DFT results

A surface Al atom (bonded to 5 O; 2.4 Å below the adsorbate-free surface's top heavy atom) beside reacted AlMe2Cl (split into C2H6Al (on Al and O) and Cl (on Al)) on clean amorphous Al₂O₃ (coverage 0.90 per nm²) was studied in r2SCAN on r2SCAN+rVV10 geometries (remark: one small patch, and a learned potential made the glass; other products may be lower), where its atoms-in-molecules (AIM) charge on Al in the ground state equals 2.51 e and its Bader charge of Al with the core hole (hole charge included) equals 2.97 e.